Simulation summary

At the RPBE+SOC level, a sheet of HfO2 shows an E_vac − E_CBM of 2.8 eV.
According to DFT (PBEsol), a sheet of Mo2Se3Te (remark: doubtful) has an E_vac − E_CBM of 3.7 eV.